Computed values

DFT (r2SCAN) gives YbCoH3 in Pm-3m a calculated smallest valence-to-conduction band separation at the same k-point of 0.30 eV.

hybrid DFT (HSE06) predicts that Si2OBr6 in R-3 has a calculated smallest valence-to-conduction band separation at the same k-point of 5.46 eV.

hybrid DFT (HSE06) gives monoclinic Ge2(OH)Br·H2O in Cm a calculated smallest valence-to-conduction band separation at the same k-point of 0.73 eV.

r2SCAN+rVV10 predicts that CsAgS in Cmcm has a calculated smallest valence-to-conduction band separation at the same k-point of 2.62 eV.

DFT (r2SCAN) gives cubic OsCa2H6 in Fm-3m a calculated smallest valence-to-conduction band separation at the same k-point of 3.10 eV.

hybrid DFT (HSE06) gives monoclinic LiC2H in P21/m a calculated smallest valence-to-conduction band separation at the same k-point of 5.24 eV.

hybrid DFT (HSE06) gives orthorhombic Hf2SiO6 in Imm2 a calculated smallest valence-to-conduction band separation at the same k-point of 5.24 eV.

hybrid DFT (HSE06) gives orthorhombic SnNa2Cl4 in Cmmm a calculated smallest valence-to-conduction band separation at the same k-point of 4.03 eV.

hybrid DFT (HSE06) gives cubic zinc imide in P213 a calculated smallest valence-to-conduction band separation at the same k-point of 3.38 eV.

r2SCAN+rVV10 gives orthorhombic bromine monofluoride in Pnma a calculated smallest valence-to-conduction band separation at the same k-point of 1.61 eV.

hybrid DFT (HSE06) predicts that rhombohedral Zr3GeO7 in R3m has a calculated smallest valence-to-conduction band separation at the same k-point of 4.14 eV.

hybrid DFT (HSE06) predicts that trigonal SnYSbO6 in P312 has a calculated smallest valence-to-conduction band separation at the same k-point of 5.24 eV, a calculated energy gap including spin-orbit interaction of 5.06 eV, a mass density of 6.03 g/cc and an energy relative to competing phases of 11 meV atom⁻¹.